| Formula | Symmetry | Case | Theory | Substitutional energy [eV] |
|---|---|---|---|---|
| ScPt6Zn | P4/mmm | Ga substituting for Zn, 1 in 4 | PBEsol | -0.5 |